Simulation summary

SiC (P-6m2) by r²SCAN (remark: doubtful: it includes the strain energy of another functional's geometry) → energy relative to the Cm phase 593.7 meV atom⁻¹
ordered Mg0.5Zn0.5O (No. 156) by r2SCAN+rVV10 (remark: doubtful: it includes the strain energy of another functional's geometry) → energy relative to the Cm phase -0.11 meV atom⁻¹